DFT results

With PBEsol, we obtain for YInSc8Ga2N12 [C2/m] (remark: doubtful: the cell and its end members may not have kept one structure) an energy of mixing from YSc4GaN6 and InSc4GaN6 in the Cmmm structure of -7.872 meV/atom. Calculations on the P_C defect (site 3 of 3) in Hf6C5 [C2/m, monoclinic] (1 in 15) with PET-OMAD-S (machine-learned potential) yield a substitution energy of 0.31 eV. Calculations on the (1 0 1) surface plane of CaCo2As2 [I4/mmm, tetragonal] (7.4 Å film) with PBEsol yield a surface energy of 1.18 J/m2. With r²SCAN+D3(BJ), we obtain for a neutral Se vacancy (site 2 of 7) in W3MoSSe7 [P3m1] (36-atom cell) a mean outward shift of the defect site's first shell of neighbours of -0.088 Å and a largest shift of a host atom of 0.097 Å. Calculations on the (100) surface of V3B2 [P4/mbm] (8.6 Å film) with PBE yield a work function of 4.13 eV. With PBE, we obtain for the neutral V_Cr defect in AuCrO2 [R-3m, rhombohedral] (28-atom cell) a net spin moment of the cell of 15 μB and a largest spin moment on one atom of 2.495 μB. With HSE06@PBE, we obtain for the (11-20) surface plane of MgCdSe2 [R3m, rhombohedral] (6.5 Å film) an ionization energy of 6.41 eV. With PBEsol, we obtain for the In_Zn defect (site 7 of 7) in MgZn7O8 [P3m1, trigonal] (1 in 21) a theoretical widest gap near the Fermi level of 0.436 eV and a theoretical gap between filled and empty levels of 0.000 eV. With PET-OMat-S+D3(BJ) (machine-learned potential), we obtain for the (1 1 0) surface plane of zircon-type HfSiO4 (9.4 Å film) a surface energy of 1.57 J/m2. With SevenNet-l3i5 (machine-learned potential), we obtain for Ca3CdO4 [P4/mmm, tetragonal] a volume of 14.0 Å³/atom. With PBEsol, we obtain for the (11-20) surface plane of Pb3Cd2S3Te2 [R3m, rhombohedral] (4.2 Å film) an ionization energy of 5.00 eV. With PBEsol, we obtain for Pb2STe [R-3m, rhombohedral] a lattice constant a of 4.362 Å and a lattice constant c of 21.34 Å.